Crystal	Symmetry	Case	Method	Remark	Defect formation enthalpy ΔH$_{f}$ [eV]
AuCu3-type lanthanum tristannide	-	neutral native Sn interstitial, 32-atom supercell, Sn-rich conditions	PET-OMAD-S (machine-learned potential)	-	1.68
Ca$_{3}$MgIn$_{12}$	P4/mmm	neutral Mg-on-Ca antisite (site 1 of 2), 32-atom supercell, referenced to the pure elements	PET-MAD-S 1.6 (machine-learned potential)	-	1.45
Si7C	I-42m	neutral Si vacancy (site 1 of 3), 32-atom cell, Si-rich	SOGGA	-	3.29
CaAu$_{2}$Si$_{2}$	I4/mmm	neutral Au vacancy defect, 25-atom supercell, referenced to the pure elements	HSE06 hybrid DFT	doubtful: it includes the strain energy of another functional's geometry	1.11
ScRhZn4	F-43m	neutral Zn-on-Rh antisite, 24-atom cell, from the pure elements	DFT (PBEsol)	-	2.84
Fe$_{5}$Pt$_{3}$	Cmmm	neutral Fe-on-Pt antisite (next to 8 Fe and 4 Pt), 32-atom supercell, Pt-rich conditions	r2SCAN meta-GGA	-	1.16
ScMnF$_{5}$	C2/c	neutral F vacancy defect (site 1 of 3), 28-atom supercell, referenced to the pure elements	DFT-LDA	doubtful: it includes the strain energy of another functional's geometry	6.65
La2TeH4	R-3m	neutral Te vacancy, 49-atom cell, from the pure elements	r2SCAN meta-GGA	-	3.99
Hf$_{3}$Zr$_{4}$CN$_{6}$	P1	neutral Hf vacancy defect (site 1 of 3), 28-atom supercell, referenced to the pure elements	PET-MAD-S 1.6 (machine-learned potential)	-	2.43
Ti$_{3}$InO	Cmcm	neutral Ti vacancy defect (15-fold site), 30-atom supercell, referenced to the pure elements	r2SCAN meta-GGA	-	1.87
Ga$_{6}$PAs$_{2}$Sb$_{3}$	P3m1	neutral Sb-on-As antisite (site 1 of 2), 36-atom supercell, referenced to the pure elements	r2SCAN meta-GGA	-	0.38
Ga$_{7}$As$_{6}$Sb	I-4m2	neutral Ga vacancy defect (site 4 of 4), 28-atom supercell, referenced to the pure elements	HSE06 hybrid DFT	doubtful: it includes the strain energy of another functional's geometry	4.23